Simulation summary

transition-state theory on rev-vdW-DF2//r²SCAN+rVV10 (no better than guessing on published processes) gives the initial uptake of (1-ethyl-1,4-cyclohexadiene)(ethylbenzene)ruthenium with no inhibitor on bare Ru(0001) as against amorphous Al2O3 with 7.2 × 10¹⁴ OH/cm² (precursor partial pressure 10 Pa) (remark: this method missed its lab check on sticking probabilities; first steps on ideal surfaces, not a film's selectivity; one patch of a glass that a learned potential made; the limits are for a further step that takes 1 s or no time; the slab has a lower form; this approach missed its lab check on selectivity; uptake on Al2O3 may be too low; uptake on Ru(0001) may be too high) a lower limit of log10 r_uptake(Ru(0001)) − log10 r_uptake(Al2O3) at 150 °C of 13.1, a lower limit of log10 r_uptake(Ru(0001)) − log10 r_uptake(Al2O3) at 250 °C of 11.8, a lower limit of log10 r_uptake(Ru(0001)) − log10 r_uptake(Al2O3) at 350 °C of 10.9, an upper bound on log10 of the uptake-rate ratio, Ru(0001) to Al2O3, at 150 °C of 20.0, an upper bound on log10 of the uptake-rate ratio, Ru(0001) to Al2O3, at 250 °C of 20.0 and an upper bound on log10 of the uptake-rate ratio, Ru(0001) to Al2O3, at 350 °C of 19.0.